DFT results

| Formula | Symmetry | Functional | Result |
|---|---|---|---|
| MnPt7Sb2 | I4/mmm, no. 139 | DFT-r2SCAN | modulus of the Mn atomic spin moment with SO coupling 4.13 μ_B |
| GdYb(PO4)2 | I-4m2 | DFT-r2SCAN | modulus of the Gd atomic spin moment with SO coupling 6.85 μ_B; modulus of the Yb atomic spin moment with SO coupling 0.88 μ_B |
| Ba2MoNpO6 | I4/m, no. 87 | r2SCAN+U | modulus of the Np atomic spin moment with SO coupling 1.73 μ_B; modulus of the Mo atomic spin moment with SO coupling 1.65 μ_B |
| K2PbVCl8 | P2/m | r2SCAN+U+rVV10 | modulus of the V atomic spin moment with SO coupling 0.98 μ_B |
| NiPt5Zn2 | Pbam | DFT-r2SCAN | modulus of the Ni atomic spin moment with SO coupling 0.92 μ_B |
| Cs2F12NpZn3 | R-3m, no. 166 | DFT-r2SCAN | modulus of the Np atomic spin moment with SO coupling 2.45 μ_B; net spin magnetisation including spin-orbit coupling 2.87 μB per formula unit |
| CuFeGa2Pt4 | P4/mmm, no. 123 | DFT-r2SCAN | modulus of the Fe atomic spin moment with SO coupling 3.30 μ_B; net spin magnetisation including spin-orbit coupling 3.58 μB per formula unit |
| Ca2MnO6W | P21/c, no. 14 | r2SCAN+U | modulus of the Mn atomic spin moment with SO coupling 4.19 μ_B |